r2SCAN run on monoclinic C14H18Ag2Cl4N2 (#12), under biaxial strain of +1.5% in the (001) plane finished: calculated E_g = 0.91 eV